| Crystal | System | Theory | Remark | Result |
|---|---|---|---|---|
| oxygen vacancy with 2 incorporated fluorine atoms near the interface of amorphous Al<sub>2</sub>O<sub>3</sub> on amorphous InGaZnO<sub>4</sub> | 6.6 angstroms inside the InGaZnO<sub>4</sub> (amorphous) from interface 2 | DFT-HSE06 | one site in one model; a lower structure may be missing; not checked against measurements | total energy gain from adding 2 free F atoms, with the Fermi level at the top of the valence band of amorphous InGaZnO<sub>4</sub> 3.84 eV; energy required to remove 2 F as free atoms, with E<sub>F</sub> at the mid-gap of amorphous InGaZnO<sub>4</sub> 6.46 eV |
| an O vacancy with added 2 F near the interface of amorphous SiO2 on amorphous InGaZnO4 (model 2) | 1.2 Å into the amorphous InGaZnO4 from interface 1 | DFT-HSE06 | one site in one model; not checked against measurements | binding energy against dissociation into 2 free F atoms (positive = bound), with charge 0 conserved 9.32 eV |
| a regular Si-Si bond with added 2 F near the interface of SiO2 on Si(001) | 0.2 Å into the amorphous SiO2 from interface 2 | DFT-r2SCAN | one site in one model; not checked against measurements | binding energy against dissociation into 2 free F atoms (positive = bound), with charge 0 conserved 9.40 eV; binding energy (positive if bound) relative to 2 free F atoms (Fermi level at the VBM of Si) 9.40 eV; binding energy (positive if bound) relative to 2 free F atoms (Fermi level at mid-gap of Si) 9.40 eV; binding energy (positive if bound) relative to 2 free F atoms (Fermi level at the CBM of Si) 9.40 eV |
| oxygen vacancy with 2 incorporated fluorine atoms near the interface of amorphous Al<sub>2</sub>O<sub>3</sub> on amorphous InGaZn<sub>4</sub>O<sub>7</sub> | 0.4 angstroms inside the Al<sub>2</sub>O<sub>3</sub> (amorphous) from interface 2 | HISS | one site in one model; a nearby site is lower; a lower state of another sort isn't counted; includes a wider rearrangement of the stack; an unsure charge correction; a lower structure may be missing; not checked against measurements | total energy gain from adding 2 free F atoms, with the Fermi level at the top of the valence band of amorphous InGaZn<sub>4</sub>O<sub>7</sub> 3.48 eV; energy required to remove 2 F as free atoms, with E<sub>F</sub> at the mid-gap of amorphous InGaZn<sub>4</sub>O<sub>7</sub> 6.87 eV; total detachment energy of 2 F to free atoms, Fermi level at the conduction band edge of amorphous InGaZn<sub>4</sub>O<sub>7</sub> 10.27 eV |
| oxygen vacancy with 2 incorporated fluorine atoms near the interface of amorphous HfO<sub>2</sub> on amorphous InGaZnO<sub>4</sub> | 0.8 angstroms inside the InGaZnO<sub>4</sub> (amorphous) from interface 1 | DFT-HSE06 | one site in one model; a nearby site is lower; a lower state of another sort isn't counted; includes a wider rearrangement of the stack; a lower structure may be missing; not checked against measurements | total energy gain from adding 2 free F atoms, with the Fermi level at the top of the valence band of amorphous InGaZnO<sub>4</sub> 3.11 eV; energy required to remove 2 F as free atoms, with E<sub>F</sub> at the mid-gap of amorphous InGaZnO<sub>4</sub> 5.74 eV; total detachment energy of 2 F to free atoms, Fermi level at the conduction band edge of amorphous InGaZnO<sub>4</sub> 8.36 eV |
| oxygen vacancy with 2 incorporated fluorine atoms near the interface of amorphous HfO<sub>2</sub> on amorphous InGa<sub>3</sub>Zn<sub>2</sub>O<sub>8</sub> | 1.4 angstroms inside the InGa<sub>3</sub>Zn<sub>2</sub>O<sub>8</sub> (amorphous) from interface 1 | DFT-r2SCAN | one site in one model; includes a wider rearrangement of the stack; not checked against measurements | binding energy against dissociation into 2 free F atoms (positive = bound), with charge 0 conserved 9.24 eV |
| oxygen vacancy with 2 incorporated fluorine atoms near the interface of amorphous Al<sub>2</sub>O<sub>3</sub> on amorphous In<sub>3</sub>GaZn<sub>2</sub>O<sub>8</sub> | 0.4 angstroms inside the Al<sub>2</sub>O<sub>3</sub> (amorphous) from interface 1 | DFT-r2SCAN | one site in one model; a lower structure may be missing; not checked against measurements | total energy gain from adding 2 free F atoms, with the Fermi level at the top of the valence band of amorphous In<sub>3</sub>GaZn<sub>2</sub>O<sub>8</sub> 5.85 eV; energy required to remove 2 F as free atoms, with E<sub>F</sub> at the mid-gap of amorphous In<sub>3</sub>GaZn<sub>2</sub>O<sub>8</sub> 7.03 eV; total detachment energy of 2 F to free atoms, Fermi level at the conduction band edge of amorphous In<sub>3</sub>GaZn<sub>2</sub>O<sub>8</sub> 8.21 eV |
| oxygen vacancy with 2 incorporated fluorine atoms near the interface of amorphous HfO<sub>2</sub> on amorphous InGaZn<sub>4</sub>O<sub>7</sub> | 0.6 angstroms inside the InGaZn<sub>4</sub>O<sub>7</sub> (amorphous) from interface 1 | DFT-HSE06 | one site in one model; not checked against measurements | binding energy against dissociation into 2 free F atoms (positive = bound), with charge 0 conserved 10.05 eV |
| oxygen vacancy with 2 incorporated fluorine atoms near the interface of amorphous HfO<sub>2</sub> on amorphous In<sub>3</sub>GaZn<sub>2</sub>O<sub>8</sub> | 2.9 angstroms inside the In<sub>3</sub>GaZn<sub>2</sub>O<sub>8</sub> (amorphous) from interface 1 | DFT-HSE06 | one site in one model; not checked against measurements | binding energy against dissociation into 2 free F atoms (positive = bound), with charge 0 conserved 9.44 eV |
| oxygen vacancy with 2 incorporated fluorine atoms near the interface of amorphous HfO<sub>2</sub> on amorphous SiO<sub>2</sub> | 1.2 angstroms inside the HfO<sub>2</sub> (amorphous) from interface 1 | DFT-HSE06 | one site in one model; includes a wider rearrangement of the stack; not checked against measurements | binding energy against dissociation into 2 free F atoms (positive = bound), with charge 0 conserved 11.89 eV; total detachment energy of 2 F to free atoms, Fermi level at the conduction band edge of amorphous HfO<sub>2</sub> 11.89 eV |
| S vacancy with added 2 F near the interface of amorphous SiO2 on monolayer MoS2 | defect depth 1.5 Å from interface 1, host monolayer MoS<sub>2</sub> | HISS | one site in one model; the defect moves or rebonds away from this site; includes a wider rearrangement of the stack; not checked against measurements | binding energy (positive if bound) relative to 2 free F atoms (Fermi level at mid-gap of monolayer MoS2) 6.97 eV |
| an O vacancy with added 2 F near the interface of orthorhombic Hf0.5Zr0.5O2(100) on amorphous SiO2 | 0.3 Å into the orthorhombic Hf0.5Zr0.5O2 from interface 1 | DFT-HSE06 | one site in one model; not checked against measurements | binding energy against dissociation into 2 free F atoms (positive = bound), with charge +1 conserved 8.47 eV; binding energy against dissociation into 2 free F atoms (positive = bound), with charge 0 conserved 10.43 eV; binding energy (positive if bound) relative to 2 free F atoms (Fermi level at mid-gap of orthorhombic Hf0.5Zr0.5O2) 8.29 eV; binding energy (positive if bound) relative to 2 free F atoms (Fermi level at the CBM of orthorhombic Hf0.5Zr0.5O2) 9.37 eV |
| oxygen vacancy with 2 incorporated fluorine atoms near the interface of amorphous HfO<sub>2</sub> on amorphous In<sub>2</sub>O<sub>3</sub> | 0.6 angstroms inside the In<sub>2</sub>O<sub>3</sub> (amorphous) from interface 1 | DFT-HSE06 | one site in one model; not checked against measurements | binding energy against dissociation into 2 free F atoms (positive = bound), with charge +1 conserved 7.87 eV; binding energy against dissociation into 2 free F atoms (positive = bound), with charge 0 conserved 9.08 eV |